Calculated properties

r²SCAN run on Ta2Au (I4/mmm) finished: volume = 17.6 Å³ per atom
r²SCAN run on TiAl4O8 (C2/m, No. 12) finished: volume = 10.2 Å³ per atom